| Formula | Space group | experiment | Functional | Remark | Formation energy from the elements [eV per atom] |
|---|---|---|---|---|---|
| monoclinic In5Ag3 | Cm, no. 8 | - | PET-MAD-S 1.6 (machine-learned potential) | - | 0.02 |
| monoclinic Al8Pt3Pd3 | P2/m, no. 10 | - | DFT (r2SCAN) | - | -0.77 |
| monoclinic Sn3NbS5Se3 | Cm, no. 8 | - | SevenNet-0 (machine-learned potential) | - | -0.52 |
| monoclinic Bi3AuO6 | P2/m, no. 10 | - | DFT (r2SCAN) | - | -1.05 |
| trigonal Sn2In3Co4Sb | P3m1, no. 156 | - | OFR2 | - | 0.05 |
| monoclinic Pb2ZnCdCs4 | C2/m, no. 12 | - | revTPSS | doubtful: it includes the strain energy of another functional's geometry | -0.07 |
| RbNaCdTe2 | Cm | - | DFT (r2SCAN) | doubtful: it includes the strain energy of another functional's geometry | -0.96 |
| cubic Ni4MnSc | F-43m, no. 216 | - | SevenNet-0 (machine-learned potential) | - | -0.32 |
| orthorhombic Na3PO4 | Pnma, no. 62 | Na3PO4 (P-421c): formation enthalpy -1997.9 kJ/mol | MACE-MPA-0 (machine-learned potential) | - | -2.32 |
| Pt6FeIr | P-3m1 | - | DFT (r2SCAN) | - | -0.05 |
| ScHfIn | P4/nmm | - | DFT-PBEsol | - | -0.23 |
| monoclinic Tl2MgSiTeSe3 | Cm, no. 8 | - | hybrid DFT (HSE06) | doubtful: it includes the strain energy of another functional's geometry | -0.67 |
| InAu2Sb | P4/mmm | - | rSCAN | doubtful: it includes the strain energy of another functional's geometry | -0.11 |
| trigonal In2Ag2MgSr | P-3m1, no. 164 | - | DFT (r2SCAN) | - | -0.32 |
| triclinic Ag2BeSiTe3S | P1, no. 1 | - | hybrid DFT (HSE06) | - | -0.33 |
| tetragonal Ir6CrTa | P4/mmm, no. 123 | - | DFT (LDA) | - | -0.40 |